Simulation summary

Q: What does r2SCANh give for Cu2S in P4_32_12?
A: The net moment is 0.0 μB/atom.

Task: estimate the r2SCAN meta-GGA result for Ni11Ge3Si3 in P-62m.
Answer: net moment 0.0 μB/atom

Q: What does r2SCANh give for Bi4Ge5BO17F in P1?
A: The net moment is 0.0 μB/atom.

Q: What does r2SCAN meta-GGA give for KSr15Ir8Ta8O48 in R3 (remark: the magnetic order is undecided)?
A: The net moment is 0.0 μB/atom.